MACE-MPA-0 (machine-learned potential) gives AgCu2In4 (R-3m, rhombohedral) a lowest zone-centre optic mode frequency (negative when imaginary) of 51.17 1/cm.
AM05 gives CaCr2S4 (P2/m, monoclinic) (parallel spins) a largest single-site spin moment (m_max) of 2.841 μB.
r2SCAN predicts that Ag2BrI (P4/mmm, tetragonal) has a Voigt–Reuss–Hill shear modulus of 11.39 GPa, a polycrystalline Young's modulus (Hill) of 31.38 GPa, an elastic constant C11 of 55.93 GPa, an elastic constant C12 of 36.72 GPa and an elastic constant C13 of 32.48 GPa.
r2SCAN gives BiCaLi (P63/mmc, hexagonal) a formation energy per atom of -0.94 eV per atom.
HSE06 gives TiW2AlC2 (P63/mmc) (+3% biaxial strain in the (0001) plane) a theoretical band gap E_g of 0.00 eV.
QSGW predicts that lanthanum fluoride (P63/mmc, hexagonal) has a theoretical band gap E_g of 12.80 eV. When LaF3 (P-3c1) is measured, the band gap is 9.7 eV.
SG4 predicts that Nb6NiPt (Pm-3, cubic) has a bulk modulus B of 211 GPa.
HSE06 gives Cl4H2Sn2 (P21/c, monoclinic) (P = 2 GPa) an effective mass of electrons of 1.16 m0.
HSE06 predicts that CsNa2As (R3m) has a theoretical band gap E_g of 0.45 eV.
SevenNet-0 (machine-learned potential) predicts that NiZn2O4 (Imma) (-0.75% biaxial strain in the (010) plane) has an atomic volume of 10.5 A^3/atom.
HSE06 predicts that CsPo (Pbam, orthorhombic) has a theoretical band gap E_g of 1.37 eV.
PBEsol predicts that CeFe2Al3 (P6/mmm) (remark: not the ground state) has an average DOS within approximately ±0.2 eV of the Fermi level of 1.595 states/eV per atom, an electron spin polarization in an energy window around E_F of -31.05 %, a largest single-site spin moment (m_max) of 1.574 μB, a Voigt–Reuss–Hill shear modulus of 62.94 GPa, a polycrystalline Young's modulus (Hill) of 154.8 GPa and an elastic constant C11 of 168.8 GPa.
r2SCAN gives HgPbS4Sn2 (Cmmm, orthorhombic) a formation energy per atom of -0.37 eV per atom.
PBEsol predicts that F6NiTl2 (P-3m1, trigonal) (remark: doubtful: two programs disagree under PBEsol) has a Poisson's ratio from the Hill-averaged bulk and shear moduli of 0.354, an isotropic aggregate V_P of 2.405 km s⁻¹, a transverse sound velocity v_t of the polycrystalline aggregate of 1.143 km s⁻¹ and a Debye characteristic temperature from elastic data of 157.4 K.
M06-2X gives HfS7SeSn3 (R3m, rhombohedral) ((0001) in-plane biaxial strain of -2.4%) a theoretical E_g^dir of 3.961 eV.
LDA predicts that WMo2SnSe8 (P3m1) (on the lattice of WMo2VSe8) has a theoretical band gap E_g of 0.00 eV.
LDA predicts that CCdFKO3 (P-6m2, hexagonal) has a formation energy per atom of -1.91 eV per atom.
rev-vdW-DF2 predicts that S7Sn3TeZr (Pm, monoclinic) has an atomic volume of 24.3 A^3/atom.
MACE-MPA-0 (machine-learned potential) predicts that As2TiV (Pmc21, orthorhombic) (remark: without LO-TO splitting) has a highest-frequency Γ mode without LO–TO splitting of 219 1/cm.
AM05 predicts that PdPtSb2Yb2 (P-4m2, tetragonal) has an average DOS within approximately ±0.2 eV of the Fermi level of 0.731 states/eV per atom.
PBEsol predicts that BaMgO2 (P4/nmm, tetragonal) has an effective mass of electrons of 0.51 m0.
SevenNet-l3i5 (machine-learned potential) gives OSc6 (P-31m, trigonal) ((0001) in-plane biaxial strain of -2.4%) a strain-induced change in total energy of 13.57 meV per atom and a mean in-plane stress σ_∥ (positive = tensile) of -4.231 GPa.
vdW-DF3-opt1 predicts that Cr2Si3Y2 (C2/m, monoclinic) has an average DOS within approximately ±0.2 eV of the Fermi level of 0.706 states/eV per atom.
HSE06 gives Au4SnGeSb2 (Imma) (Imma order with 62% unlike pairs) (remark: doubtful: it includes the strain energy of another functional's geometry) an energy per atom referenced to the P2/m atomic arrangement of 1.753 meV per atom.
PBEsol predicts that CoFe2Ni (P-6m2, hexagonal) has an average DOS within approximately ±0.2 eV of the Fermi level of 1.338 states/eV per atom, an average Fermi velocity of 2.271 10⁵ m/s, an electron spin polarization in an energy window around E_F of -24.01 % and a largest single-site spin moment (m_max) of 2.236 μB.
r2SCAN+rVV10 gives S2Se2TiZr (P-3m1, trigonal) an average DOS within approximately ±0.2 eV of the Fermi level of 0.207 states/eV per atom, a Voigt–Reuss–Hill shear modulus of 25.33 GPa, a polycrystalline Young's modulus (Hill) of 61.77 GPa, an elastic constant C11 of 124.6 GPa, an elastic constant C12 of 26.29 GPa and an elastic constant C13 of 10.22 GPa.
MS0 gives WO3 (Pm-3m) (+3% shear strain between [110] and [001]) a strain-induced change in total energy of 2.839 meV per atom and a shear stress τ of 2.182 GPa.
r2SCAN gives Ba2S3Zn (Pnma, orthorhombic) ((001) in-plane biaxial strain of +1.6%) an effective mass of electrons of 0.59 m0.
MACE-MPA-0 (machine-learned potential) predicts that AgAlCoCu (Pmmm, orthorhombic) has a bulk modulus B of 134 GPa.
MACE-MPA-0 (machine-learned potential) gives CaLa2O6Pb (R-3, rhombohedral) an atomic volume of 16.0 A^3/atom.
PBEsol gives FeIr2W (P4/mmm, tetragonal) (remark: without LO-TO splitting) a highest-frequency Γ mode without LO–TO splitting of 214 1/cm.
r2SCAN predicts that ZrSiC2 (Pmm2) (remark: doubtful) has an average Fermi velocity of 6.209 10⁵ m/s.